Simulation summary

* CaCu2Ge2 (I4/mmm), r2SCAN structure: r2SCAN + spin-orbit coupling + Boltzmann transport with a constant mean free path (remark: the same calculation in r2SCAN missed its lab check) low-field Hall coefficient R$_0$ for H ∥ a at T = 295 K 1.48 ×10⁻¹⁰ m³/C, 295 K low-field ordinary Hall coefficient (B along c, electrons negative, holes positive) 0.037 ×10⁻¹⁰ m³/C, 295 K ordinary Hall coeff. (low field, avg. over directions, − for electrons, + for holes) 0.999 ×10⁻¹⁰ m³/C
* Ta$_6$S (P$\bar{1}$, #2), r²SCAN geometry, a < c < b setting: r2SCAN + spin-orbit coupling + Boltzmann transport with a constant mean free path (remark: the same calculation in r2SCAN missed its lab check; the mean Hall coefficient's sign depends on the scattering that is assumed) 295 K ordinary Hall coeff. (low field, avg. over directions, − for electrons, + for holes) 4.47 ×10⁻¹⁰ m³/C
* Bi$_2$Nb$_3$S$_6$ (P6$_3$/mcm, #193), cell and coordinates from the r²SCAN meta-GGA: r2SCAN + Boltzmann transport with a constant mean free path (remark: this method missed its lab check) low-field Hall coefficient R$_0$ for H ∥ a at T = 295 K 9.03 ×10⁻¹⁰ m³/C, 295 K low-field ordinary Hall coefficient (B along c, electrons negative, holes positive) 24.6 ×10⁻¹⁰ m³/C, 295 K ordinary Hall coeff. (low field, avg. over directions, − for electrons, + for holes) 14.2 ×10⁻¹⁰ m³/C
* bcc quicksilver, cell and coordinates from the r²SCAN meta-GGA: PBEsol + Boltzmann transport with a constant mean free path (remark: the same calculation in r2SCAN missed its lab check; the lattice has imaginary phonons at 295 K in one or more functionals) ordinary R$_H$ at 295 K (low-field limit, negative if electron-like) -6.54 ×10⁻¹⁰ m³/C
* BaSi (barium monosilicide) (Cmcm, #63), unit cell chosen so that c < a < b: RPBE + Boltzmann transport with electron-phonon scattering (remark: the same calculation in r2SCAN missed its lab check on Hall coefficients for a constant mean free path; so anisotropic that a polycrystal's value can lie far from the mean; the functionals disagree on the Hall coefficient's sign) low-field Hall coefficient R$_0$ for H ∥ a at T = 295 K -28.9 ×10⁻¹⁰ m³/C, 295 K ordinary Hall coeff. (low field, B along b, − for electrons, + for holes) 51.3 ×10⁻¹⁰ m³/C, 295 K low-field ordinary Hall coefficient (B along c, electrons negative, holes positive) -22.5 ×10⁻¹⁰ m³/C, 295 K ordinary Hall coeff. (low field, avg. over directions, − for electrons, + for holes) -0.015 ×10⁻¹⁰ m³/C
* LuRh3B2 (P6/mmm), r2SCAN structure: PBEsol + Boltzmann transport with a constant relaxation time (remark: the same calculation in r2SCAN missed its lab check on Hall coefficients for a constant mean free path; may not be converged; so anisotropic that a polycrystal's value can lie far from the mean) low-field Hall coefficient R$_0$ for H ∥ a at T = 295 K 1.65 ×10⁻¹⁰ m³/C, 295 K low-field ordinary Hall coefficient (B along c, electrons negative, holes positive) -0.131 ×10⁻¹⁰ m³/C, 295 K ordinary Hall coeff. (low field, avg. over directions, − for electrons, + for holes) 1.06 ×10⁻¹⁰ m³/C
* YNiC$_2$ (Amm2, #38), r2SCAN-relaxed structure, a < b < c: PBEsol + Boltzmann transport with a constant relaxation time (remark: the same calculation in r2SCAN missed its lab check on Hall coefficients for a constant mean free path; the lattice has imaginary phonons at 295 K in one or more functionals; a component's sign depends on the scattering that is assumed; so anisotropic that a polycrystal's value can lie far from the mean) low-field Hall coefficient R$_0$ for H ∥ a at T = 295 K 27.8 ×10⁻¹⁰ m³/C, 295 K ordinary Hall coeff. (low field, B along b, − for electrons, + for holes) 1.22 ×10⁻¹⁰ m³/C, 295 K low-field ordinary Hall coefficient (B along c, electrons negative, holes positive) 1.04 ×10⁻¹⁰ m³/C, 295 K ordinary Hall coeff. (low field, avg. over directions, − for electrons, + for holes) 10.0 ×10⁻¹⁰ m³/C
* Y5Pt3 (P63/mcm), r2SCAN structure: r2SCAN + spin-orbit coupling + Boltzmann transport with a constant relaxation time (remark: the same calculation in r2SCAN missed its lab check on Hall coefficients for a constant mean free path; the mean Hall coefficient's sign depends on the scattering that is assumed; so anisotropic that a polycrystal's value can lie far from the mean) low-field Hall coefficient R$_0$ for H ∥ a at T = 295 K 4.63 ×10⁻¹⁰ m³/C, 295 K low-field ordinary Hall coefficient (B along c, electrons negative, holes positive) -11.5 ×10⁻¹⁰ m³/C, 295 K ordinary Hall coeff. (low field, avg. over directions, − for electrons, + for holes) -0.742 ×10⁻¹⁰ m³/C
* LiSn (P2/m), r2SCAN structure, axes b < a < c: r2SCAN + spin-orbit coupling + Boltzmann transport with a constant mean free path (remark: the same calculation in r2SCAN missed its lab check; so anisotropic that a polycrystal's value can lie far from the mean) 295 K ordinary Hall coeff. (low field, avg. over directions, − for electrons, + for holes) 0.884 ×10⁻¹⁰ m³/C
* HfI3 (P63/mcm), r2SCAN structure: HSE06 + Boltzmann transport with a constant mean free path (remark: the same calculation in r2SCAN missed its lab check; without dispersion, so weakly bound layers or chains may lie too far apart; this method found a gap on its coarse mesh, which may be false; so anisotropic that a polycrystal's value can lie far from the mean; numerically unsure, as it hardly conducts in one direction) low-field Hall coefficient R$_0$ for H ∥ a at T = 295 K -6.83 ×10⁻¹⁰ m³/C, 295 K low-field ordinary Hall coefficient (B along c, electrons negative, holes positive) -3270 ×10⁻¹⁰ m³/C, 295 K ordinary Hall coeff. (low field, avg. over directions, − for electrons, + for holes) -1100 ×10⁻¹⁰ m³/C
* Hf$_3$Ni$_2$Si$_3$ (Cmcm, #63), r2SCAN-relaxed structure, a < b < c: r2SCAN + spin-orbit coupling + Boltzmann transport with a constant relaxation time (remark: the same calculation in r2SCAN missed its lab check on Hall coefficients for a constant mean free path) low-field Hall coefficient R$_0$ for H ∥ a at T = 295 K -1.72 ×10⁻¹⁰ m³/C, 295 K ordinary Hall coeff. (low field, B along b, − for electrons, + for holes) 2.29 ×10⁻¹⁰ m³/C, 295 K low-field ordinary Hall coefficient (B along c, electrons negative, holes positive) 6.93 ×10⁻¹⁰ m³/C, 295 K ordinary Hall coeff. (low field, avg. over directions, − for electrons, + for holes) 2.50 ×10⁻¹⁰ m³/C
* La$_4$Pb$_3$ (I$\bar{4}$3d, #220), cell and coordinates from the r²SCAN meta-GGA: HSE06 + Boltzmann transport with a constant relaxation time (remark: the same calculation in r2SCAN missed its lab check on Hall coefficients for a constant mean free path; its Fermi surface is small, so slight doping could change this greatly; it has a gap, or nearly one, in some functional, so may be no metal; the mean Hall coefficient's sign depends on the scattering that is assumed) ordinary R$_H$ at 295 K (low-field limit, negative if electron-like) 466 ×10⁻¹⁰ m³/C
* NiAs-type RhBi, cell and coordinates from the r²SCAN meta-GGA: LAK + Boltzmann transport with a constant mean free path (remark: the same calculation in r2SCAN missed its lab check; the lattice has imaginary phonons at 295 K in one or more functionals; the mean Hall coefficient's sign depends on the scattering that is assumed) low-field Hall coefficient R$_0$ for H ∥ a at T = 295 K -0.161 ×10⁻¹⁰ m³/C, 295 K low-field ordinary Hall coefficient (B along c, electrons negative, holes positive) 0.319 ×10⁻¹⁰ m³/C, 295 K ordinary Hall coeff. (low field, avg. over directions, − for electrons, + for holes) -0.001 ×10⁻¹⁰ m³/C
* YSn$_2$ (Cmcm, #63), after r2SCAN structural relaxation, unit cell with c < a < b: HSE06 + Boltzmann transport with a constant relaxation time (remark: the same calculation in r2SCAN missed its lab check on Hall coefficients for a constant mean free path; the mean Hall coefficient's sign depends on the scattering that is assumed) low-field Hall coefficient R$_0$ for H ∥ a at T = 295 K -0.945 ×10⁻¹⁰ m³/C, 295 K ordinary Hall coeff. (low field, B along b, − for electrons, + for holes) -0.882 ×10⁻¹⁰ m³/C, 295 K low-field ordinary Hall coefficient (B along c, electrons negative, holes positive) -0.882 ×10⁻¹⁰ m³/C, 295 K ordinary Hall coeff. (low field, avg. over directions, − for electrons, + for holes) -0.903 ×10⁻¹⁰ m³/C
* Sr$_3$Tl$_5$ (Cmcm, #63), r2SCAN-optimized geometry with lattice parameters b < a < c: r2SCAN + spin-orbit coupling + Boltzmann transport with a constant mean free path (remark: the same calculation in r2SCAN missed its lab check; a component's sign depends on the scattering that is assumed) low-field Hall coefficient R$_0$ for H ∥ a at T = 295 K 5.87 ×10⁻¹⁰ m³/C, 295 K ordinary Hall coeff. (low field, B along b, − for electrons, + for holes) 1.74 ×10⁻¹⁰ m³/C, 295 K low-field ordinary Hall coefficient (B along c, electrons negative, holes positive) 2.95 ×10⁻¹⁰ m³/C, 295 K ordinary Hall coeff. (low field, avg. over directions, − for electrons, + for holes) 3.52 ×10⁻¹⁰ m³/C
* LuNi$_2$B$_2$C (lutetium nickel borocarbide) (I4/mmm, #139), cell and coordinates from the r²SCAN meta-GGA: r2SCAN + Boltzmann transport with a constant mean free path (remark: this method missed its lab check) low-field Hall coefficient R$_0$ for H ∥ a at T = 295 K -2.52 ×10⁻¹⁰ m³/C, 295 K low-field ordinary Hall coefficient (B along c, electrons negative, holes positive) -2.34 ×10⁻¹⁰ m³/C, 295 K ordinary Hall coeff. (low field, avg. over directions, − for electrons, + for holes) -2.46 ×10⁻¹⁰ m³/C
* Li$_2$Rh$_3$B$_2$ (Pbam, #55), after r2SCAN structural relaxation, unit cell with c < a < b: LAK + Boltzmann transport with a constant relaxation time (remark: the same calculation in r2SCAN missed its lab check on Hall coefficients for a constant mean free path; the mean Hall coefficient's sign depends on the scattering that is assumed) low-field Hall coefficient R$_0$ for H ∥ a at T = 295 K 6.05 ×10⁻¹⁰ m³/C, 295 K ordinary Hall coeff. (low field, B along b, − for electrons, + for holes) 4.10 ×10⁻¹⁰ m³/C, 295 K low-field ordinary Hall coefficient (B along c, electrons negative, holes positive) -10.3 ×10⁻¹⁰ m³/C, 295 K ordinary Hall coeff. (low field, avg. over directions, − for electrons, + for holes) -0.038 ×10⁻¹⁰ m³/C
* SrHgPb (P63mc), r2SCAN structure: HSE06 + Boltzmann transport with a constant mean free path (remark: the same calculation in r2SCAN missed its lab check) low-field Hall coefficient R$_0$ for H ∥ a at T = 295 K -90.7 ×10⁻¹⁰ m³/C, 295 K low-field ordinary Hall coefficient (B along c, electrons negative, holes positive) -72.3 ×10⁻¹⁰ m³/C, 295 K ordinary Hall coeff. (low field, avg. over directions, − for electrons, + for holes) -84.6 ×10⁻¹⁰ m³/C
* La$_2$Ni$_3$ (Cmce, #64), r²SCAN geometry, a < c < b setting: LAK + Boltzmann transport with a constant mean free path (remark: the same calculation in r2SCAN missed its lab check; the mean Hall coefficient's sign depends on the scattering that is assumed) low-field Hall coefficient R$_0$ for H ∥ a at T = 295 K -1.31 ×10⁻¹⁰ m³/C, 295 K ordinary Hall coeff. (low field, B along b, − for electrons, + for holes) 1.79 ×10⁻¹⁰ m³/C, 295 K low-field ordinary Hall coefficient (B along c, electrons negative, holes positive) -3.67 ×10⁻¹⁰ m³/C, 295 K ordinary Hall coeff. (low field, avg. over directions, − for electrons, + for holes) -1.07 ×10⁻¹⁰ m³/C
* BaGe (barium monogermanide) (Cmcm, #63), after r2SCAN structural relaxation, unit cell with c < a < b: r2SCAN + spin-orbit coupling + Boltzmann transport with a constant relaxation time (remark: the same calculation in r2SCAN missed its lab check on Hall coefficients for a constant mean free path; the mean Hall coefficient's sign depends on the scattering that is assumed; so anisotropic that a polycrystal's value can lie far from the mean) low-field Hall coefficient R$_0$ for H ∥ a at T = 295 K 4.04 ×10⁻¹⁰ m³/C, 295 K ordinary Hall coeff. (low field, B along b, − for electrons, + for holes) 36.4 ×10⁻¹⁰ m³/C, 295 K low-field ordinary Hall coefficient (B along c, electrons negative, holes positive) -25.0 ×10⁻¹⁰ m³/C, 295 K ordinary Hall coeff. (low field, avg. over directions, − for electrons, + for holes) 5.17 ×10⁻¹⁰ m³/C
* Pd$_2$In$_3$ (P$\bar{3}$m1, #164), cell and coordinates from the r²SCAN meta-GGA: PBEsol + Boltzmann transport with a constant relaxation time (remark: the same calculation in r2SCAN missed its lab check on Hall coefficients for a constant mean free path) low-field Hall coefficient R$_0$ for H ∥ a at T = 295 K 2.52 ×10⁻¹⁰ m³/C, 295 K low-field ordinary Hall coefficient (B along c, electrons negative, holes positive) 3.55 ×10⁻¹⁰ m³/C, 295 K ordinary Hall coeff. (low field, avg. over directions, − for electrons, + for holes) 2.86 ×10⁻¹⁰ m³/C
* LaNiSn$_2$ (Cmcm, #63), r²SCAN geometry, a < c < b setting: r2SCAN + Boltzmann transport with a constant relaxation time (remark: this method missed its lab check on Hall coefficients for a constant mean free path) low-field Hall coefficient R$_0$ for H ∥ a at T = 295 K 8.08 ×10⁻¹⁰ m³/C, 295 K ordinary Hall coeff. (low field, B along b, − for electrons, + for holes) 0.830 ×10⁻¹⁰ m³/C, 295 K low-field ordinary Hall coefficient (B along c, electrons negative, holes positive) 1.94 ×10⁻¹⁰ m³/C, 295 K ordinary Hall coeff. (low field, avg. over directions, − for electrons, + for holes) 3.62 ×10⁻¹⁰ m³/C
* B19 WIr (Pmma, #51), r2SCAN-optimized geometry with lattice parameters b < a < c: r2SCAN + Boltzmann transport with a constant mean free path (remark: this method missed its lab check) low-field Hall coefficient R$_0$ for H ∥ a at T = 295 K 1.83 ×10⁻¹⁰ m³/C, 295 K ordinary Hall coeff. (low field, B along b, − for electrons, + for holes) 1.82 ×10⁻¹⁰ m³/C, 295 K low-field ordinary Hall coefficient (B along c, electrons negative, holes positive) 0.630 ×10⁻¹⁰ m³/C, 295 K ordinary Hall coeff. (low field, avg. over directions, − for electrons, + for holes) 1.43 ×10⁻¹⁰ m³/C
* ScPtP (Pnma), r2SCAN structure, axes b < a < c: r2SCAN + Boltzmann transport with a constant mean free path (remark: this method missed its lab check; its Fermi surface is small, so slight doping could change this greatly; the bands' parts of the mean Hall coefficient nearly cancel, so unequal scattering could change even its sign) low-field Hall coefficient R$_0$ for H ∥ a at T = 295 K 51.2 ×10⁻¹⁰ m³/C, 295 K ordinary Hall coeff. (low field, B along b, − for electrons, + for holes) 28.3 ×10⁻¹⁰ m³/C, 295 K low-field ordinary Hall coefficient (B along c, electrons negative, holes positive) -29.3 ×10⁻¹⁰ m³/C, 295 K ordinary Hall coeff. (low field, avg. over directions, − for electrons, + for holes) 16.7 ×10⁻¹⁰ m³/C